Simulation summary

formula & symmetry & system & functional & result \\
\hline
rhombohedral Ca$_4$N$_2$BrI & R$\bar{3}$m & - & HSE06 & calculated VBM–CBM gap 3.42 eV \\
trigonal MgCd$_2$S$_2$Te & P3m1 & under 1.5 GPa pressure & HISS & cell volume per atom 26.6 Å³/atom \\